DFT results

MgLaCuP2 (P3m1, #156), -0.8% biaxial strain in the (11-20) plane by DFT (PBEsol) => lowest optical phonon at the zone centre (negative if imaginary) 103.2 cm⁻¹